Computed values

Compound & Case & Theory & Remark & Result \\
\hline
isolated slab with 8 metal-atom layers built from bulk P42/nmc ZrO2 in the (112) orientation & indexing cell 3.6 Å × 3.6 Å × 5.2 Å, H2O uptake of 2 per 37 Å² per side & PBEsol on r2SCAN+rVV10 geometries & the same calculation in r2SCAN+rVV10 missed its lab check; the bare film is only metastable; it may have no barrier to the lower form; only metastable & total-energy change on adsorption per H2O added to the pristine slab (negative if stabilizing) -1.668 eV \\
isolated slab with 6 metal-atom layers built from bulk ferroelectric Pca21 HfO2 in the (001) orientation & polar c axis, 1 O replaced by 2 F apiece on each surface per 26 Å² cell, faces labeled by the as-cut polarization & one-shot HSE06 on r2SCAN+rVV10 orbitals and geometries & not checked against measurements; the film left that phase as it relaxed, and what it became depends on the search; rough, as the bare film leaves this phase & E(products) − E(reactants) per O replaced by 2 F when the clean slab reacts with HF and liberates H2O -2.623 eV \\
antipolar o-Hf0.5Zr0.5O2 (100) film (Pbca, freestanding, 6 cation layers thick) & indexed with a = 10.0 Å, b = 5.2 Å, c = 5.1 Å, Hf and Zr on alternating planes, each surface with 1 NH in place of O per 27 Å² & one-shot HSE06 on r2SCAN+rVV10 orbitals and geometries & not checked against measurements; the bare film is only metastable & ΔE_rxn of the bare slab with NH3, evolving H2O, per O exchanged for NH (negative if exothermic) 1.105 eV \\
a free-standing (0001) film of 2 cation layers cut from wurtzite (P63mc) AlN & 2×2 cell, with 3 × (OH⁻ added on the positive face and H⁺ added on the negative face) per 33 Å² cell & one-shot HSE06 on r2SCAN+rVV10 orbitals and geometries & not checked against measurements; it may have no barrier to the lower form; rough, as the bare film leaves this phase; only metastable & E_ads per charge pair put on the faces of the bare film by taking up H2O (negative if favourable) -1.698 eV \\
free-standing 4-cation-layer (10-10) slab of hexagonal P-3m1 La2O3 & 2×1 slab with HF adsorbed on both sides, 2 per 48 Å² on each, indexed to a 3.9 × 3.9 × 6.1 Å cell & HSE06 on r2SCAN+rVV10 geometries & not checked against measurements; the bare film is only metastable & total-energy change on adsorption per HF added to the pristine slab (negative if stabilizing) -2.872 eV \\
free-standing θ-Al2O3(001) slab (C2/m) with 6 cation layers & 2×1 slab with HF adsorbed on both sides, 2 per 34 Å² on each, indexed to a 11.8 × 2.9 × 5.6 Å cell & one-shot HSE06 on r2SCAN+rVV10 orbitals and geometries & not checked against measurements & total-energy change on adsorption per HF added to the pristine slab (negative if stabilizing) -2.791 eV \\